{"compound": "the gas-phase dissociation BCl2Br⁻ → BCl2 + Br⁻", "method": "ωB97M-V//ωB97X-D3(BJ)", "remark": "not checked against measurements", "dissociation energy at 0 K [eV]": 1.60}
{"compound": "the gas-phase dissociation ReOF3⁻ → ReF3 + O⁻", "method": "ωB97M-V//ωB97X-D3(BJ)", "remark": "not checked against measurements", "dissociation energy at 0 K [eV]": 7.54}
{"compound": "gas-phase dissociation IrMeCl2⁻ → IrCl2 + CH3⁻", "method": "ωB97M-V//ωB97X-D3(BJ)", "remark": "not checked against measurements", "dissociation energy at 0 K [eV]": 5.02}
{"compound": "gas-phase fragmentation reaction [CF3NO]⁺ → [NO]⁺ + CF3", "system": "parent molecule: trifluoronitrosomethane", "method": "ωB97M-V//ωB97X-D3(BJ)", "remark": "not checked against measurements", "dissociation energy at 0 K [eV]": 1.23}
{"compound": "the gas-phase dissociation MoF2Cl2⁻ → MoFCl2⁻ + F", "method": "ωB97M-V//ωB97X-D3(BJ)", "remark": "not checked against measurements", "dissociation energy at 0 K [eV]": 5.10}
{"compound": "the gas-phase dissociation SeO2F2⁻ → SeOF2 + O⁻", "method": "ωB97M-V//ωB97X-D3(BJ)", "remark": "not checked against measurements", "dissociation energy at 0 K [eV]": 3.47}
{"compound": "gas-phase dissociation Al(tBu)⁺ → Al + tBu⁺", "method": "ωB97M-V//ωB97X-D3(BJ)", "remark": "not checked against measurements", "dissociation energy at 0 K [eV]": 2.22}
{"compound": "reaction MoFCl⁺(g) → MoF⁺(g) + Cl(g)", "method": "ωB97M-V//ωB97X-D3(BJ)", "remark": "not checked against measurements", "dissociation energy at 0 K [eV]": 3.21}
{"compound": "the gas-phase dissociation WF6(NMe3)⁺ (in loosely held pieces) → WF5(NMe3)⁺ + F", "method": "ωB97M-V//ωB97X-D3(BJ)", "remark": "not checked against measurements", "dissociation energy at 0 K [eV]": 3.61}
{"compound": "removal of one neutral CO fragment from the free IrI(CO)2⁻ ion to leave IrI(CO)⁻", "method": "ωB97M-V//ωB97X-D3(BJ)", "remark": "not checked against measurements", "dissociation energy at 0 K [eV]": 1.21}
{"compound": "cleavage of free MoCl4(NH2)⁺ into MoCl3(NH2) and Cl with the charge retained on the Cl fragment", "method": "ωB97M-V//ωB97X-D3(BJ)", "remark": "not checked against measurements", "dissociation energy at 0 K [eV]": 6.12}
{"compound": "gas-phase dissociation AuMe(CNMe)⁺ → AuMe + CNMe⁺", "system": "CNMe: methyl isocyanide", "method": "ωB97M-V//ωB97X-D3(BJ)", "remark": "not checked against measurements", "dissociation energy at 0 K [eV]": 5.06}
{"compound": "the gas-phase dissociation MgH(OiPr)⁺ → Mg(OiPr) + H⁺", "method": "ωB97M-V//ωB97X-D3(BJ)", "remark": "not checked against measurements", "dissociation energy at 0 K [eV]": 7.71}
{"compound": "gas-phase dissociation NHiPr⁺ (rearranged) → (CH3)2CNH + H⁺", "system": "parent molecule: isopropylaminyl radical", "method": "ωB97M-V//ωB97X-D3(BJ)", "remark": "not checked against measurements", "dissociation energy at 0 K [eV]": 9.65}
{"compound": "the gas-phase dissociation InMe2(OCH2CF3)⁻ → InMe(OCH2CF3)⁻ + CH3", "method": "ωB97M-V//ωB97X-D3(BJ)", "remark": "not checked against measurements", "dissociation energy at 0 K [eV]": 1.39}
{"compound": "cleavage of free MoOBr⁺ into MoO and Br with the charge retained on the Br fragment", "method": "ωB97M-V//ωB97X-D3(BJ)", "remark": "not checked against measurements", "dissociation energy at 0 K [eV]": 7.58}
{"compound": "the gas-phase dissociation MoO2Cl(OiPr)⁻ → MoO2Cl + OiPr⁻", "method": "ωB97M-V//ωB97X-D3(BJ)", "remark": "not checked against measurements", "dissociation energy at 0 K [eV]": 4.50}
{"compound": "gas-phase dissociation phenol⁺ → C6H5O (SMILES Oc1[c]cccc1) + H⁺", "method": "ωB97M-V//ωB97X-D3(BJ)", "remark": "not checked against measurements", "dissociation energy at 0 K [eV]": 9.96}
{"compound": "reaction P2H4⁺(g) → PH2PH⁺(g) + H(g)", "system": "parent molecule: diphosphane", "method": "ωB97M-V//ωB97X-D3(BJ)", "remark": "not checked against measurements", "dissociation energy at 0 K [eV]": 2.44}
{"compound": "gas-phase dissociation IrCp(py)⁺ (rearranged) → IrCp⁺ + pyridine", "system": "py: pyridine", "method": "ωB97M-V//ωB97X-D3(BJ)", "remark": "not checked against measurements", "dissociation energy at 0 K [eV]": 3.22}
{"compound": "the gas-phase dissociation SiBr(OMe)2⁺ → Si(OMe)2⁺ + Br", "method": "ωB97M-V//ωB97X-D3(BJ)", "remark": "not checked against measurements", "dissociation energy at 0 K [eV]": 3.92}
{"compound": "SiOF(OH)⁻(g) → SiO(OH)⁻(g) + F(g)", "method": "ωB97M-V//ωB97X-D3(BJ)", "remark": "not checked against measurements", "dissociation energy at 0 K [eV]": 4.66}
{"compound": "YF3⁻(g) → YF2(g) + F⁻(g)", "method": "ωB97M-V//ωB97X-D3(BJ)", "remark": "not checked against measurements", "dissociation energy at 0 K [eV]": 4.28}
{"compound": "gas-phase dissociation GeH3(OtBu)⁺ → GeH3 + OtBu⁺ (rearranged)", "method": "ωB97M-V//ωB97X-D3(BJ)", "remark": "not checked against measurements", "dissociation energy at 0 K [eV]": 0.48}